{"compound": "ordered MgSiP0.5Sb0.5As", "space_group": "C2", "system": "(001) biaxial strain, ε = -3%", "method": "DD-RSH-CAM", "calculated lowest direct bandgap [eV]": 1.445}
{"compound": "lead diselenide", "space_group": "Pnnm", "method": "LC-ωPBE", "calculated lowest direct bandgap [eV]": 5.259}
{"compound": "InAl2BAs4", "space_group": "P3m1", "method": "HISS", "calculated lowest direct bandgap [eV]": 0.327}
{"compound": "BiSSbTe2", "space_group": "Cm", "method": "HSE06+D3(BJ)", "calculated lowest direct bandgap [eV]": 0.790}